Task: estimate the DD-RSH-CAM result for a C-for-Sb substitution (C_Sb) in monoclinic BiSbTe3 in P2/m (atomically ordered alloy).
Answer: distance from the C atom to its nearest neighbour, Te (charge +1) 2.07 Å, displacement of the C atom from the lattice site (charge +1) 1.35 Å, distance from the C atom to its nearest neighbour, Te (charge 0) 2.09 Å, displacement of the C atom from the lattice site (charge 0) 1.30 Å, distance from the C atom to its nearest neighbour, Te (charge -1) 2.24 Å and displacement of the C atom from the lattice site (charge -1) 0.57 Å